HSE predicts that the (100) Mg₄Rh₃Cu surface in I4/mmm (film thickness 10.9 Å) has a theoretical band gap of 0.00 eV.

MS0 gives In₅GaP₆ in C2 (remark: doubtful: it includes the strain energy of another functional's geometry) a formation energy of -0.27 eV per atom.

rev-vdW-DF2 gives the (110) KNa₂Sb surface in Fm-3m (film thickness 10.9 Å) an ionization energy of 3.34 eV.

r²SCAN gives Sc3P2 in Pnma a lattice constant a of 6.945 Å, a lattice constant b of 3.773 Å, a lattice constant c of 14.43 Å, a density of 3.459 g/cm³, a mean distance to the nearest neighbour of 2.611 Å and a shortest distance between two atoms of 2.596 Å.

SOGGA predicts that Sr substituting for La in Mg2LaAg in F-43m (1 in 8) has a substitution energy of 0.73 eV.

PET-OMat-S (machine-learned potential) gives Li₂AlGaTe₂Se₂ in P1 a volume of 27.1 Å³ per atom.

r²SCAN gives a neutral bismuth vacancy defect (VBi) in BaAu₃Bi₃ in P6₃/m (28 atoms/cell) a density of states within about 0.4 eV of the Fermi level of 0.364 states/eV per atom.

GGA-PBEsol gives an arsenic dopant on a selenium site (AsSe) in Hg₄S₂SeTe in Pmm2 (substituted fraction x = 1/4) a substitution energy of 1.07 eV.

r2SCAN-L gives a neutral phosphorus vacancy defect (VP) (3-fold site) in Al₃BN₂P₂ in P3m1 (relative to the pure elements, supercell of 32 atoms) (remark: doubtful: it includes the strain energy of another functional's geometry) a formation energy of 4.23 eV.

HSE gives La substituting for Ti in ramsdellite TiO2 in Pnma (1 in 8) a theoretical widest gap near the Fermi level of 2.521 eV, a theoretical gap between filled and empty levels of 2.521 eV, a net spin moment of the cell of 1 μB and a largest spin moment on one atom of 0.561 μB. Experiment gives undoped TiO2 (anatase, I41/amd) a band gap of 3.2 eV (bulk).

PET-MAD-S 1.6 (machine-learned potential) predicts that SrSn₂Ge₂ in P-3m1 has a volume of 28.0 Å³ per atom.

r²SCAN gives the (10-10) Hf₄CN₃ surface in P-3m1 (film thickness 10.9 Å) a density of states within about 0.2 eV of the Fermi level of 0.279 states/eV per atom.

PBEsol+D3(BJ) gives CuGaSiSe₄ in I-4 a theoretical widest gap near the Fermi level of 1.421 eV and a theoretical gap between filled and empty levels of 1.421 eV.

WC predicts that a hafnium dopant on a copper site (HfCu) in chalcopyrite copper thiogallate in I-42d (substituted fraction x = 1/8) (remark: doubtful: the moment doesn't fit the electron count, so bands are partly filled on this k-mesh) has a net spin moment of the cell of 1.391 μB and a largest spin moment on one atom of 0.423 μB.

HSEsol gives a two-dimensional (2D) nanosheet of MgCd₂Cl₆ in C2/m (number of layers: 2) an ionization energy of 8.89 eV.

r²SCAN predicts that the neutral beryllium self-interstitial (Beᵢ) in Be₂SeTe in P-4m2 (32 atoms/cell) has a theoretical widest gap near the Fermi level of 1.447 eV and a theoretical gap between filled and empty levels of 0.000 eV.

OFR2 predicts that a neutral gold vacancy defect (VAu) in BaCaMgAu₂ in I-4m2 (25 atoms/cell) has a density of states within about 0.4 eV of the Fermi level of 0.648 states/eV per atom.

rev-vdW-DF2 predicts that Se substituting for Br (site 1 of 2) in Na2CaGeBr6 in R3 (1 in 18) has a theoretical widest gap near the Fermi level of 2.731 eV and a theoretical gap between filled and empty levels of 0.225 eV.

r²SCAN gives a zinc dopant on a gallium site (ZnGa) (site 1 of 4) in Mg₂Ga₉Al in P4/mmm (substituted fraction x = 1/18) a density of states within about 0.4 eV of the Fermi level of 0.341 states/eV per atom.

vdW-DF-cx gives the (100) NaOsO₃ surface in Pnma (film thickness 8.0 Å) a work function of 4.58 eV.

LDA predicts that KNa₂Ga₃Te₆ in C2/m (remark: doubtful: it includes the strain energy of another functional's geometry) has an energy of mixing from NaGaTe2 and KGaTe2 in the R-3m structure of 6.235 meV/atom.

r²SCAN gives a gallium dopant on a tin site (GaSn) (next to 3 S, 2 Se and 1 Te) in Sn₄S₃Se₂Te₃ in Cm (substituted fraction x = 1/8) a density of states within about 0.4 eV of the Fermi level of 0.191 states/eV per atom.

HSE predicts that a neutral rhodium antisite on the iridium site (RhIr) in Mo₂IrRh₅ in Amm2 (relative to the pure elements, supercell of 32 atoms) (remark: doubtful: it includes the strain energy of another functional's geometry) has a formation energy of 0.16 eV.

HSEsol gives a strontium dopant on a barium site (SrBa) (next to 2 Pt and 1 S) in Ba₈Pt₃S in R-3m (3.12% Sr-doped) a density of states within about 0.4 eV of the Fermi level of 0.591 states/eV per atom.